Computed values

TaAs2 (C2/m), (010) surface, 6.7 Å film by r²SCAN => surface energy per unit area 1.74 J m⁻²
RhAuSn2 (P-3m1), (10-10) surface, 10.8 Å film by HSE (remark: doubtful: it includes the strain energy of another functional's geometry) => surface energy per unit area 0.93 J m⁻²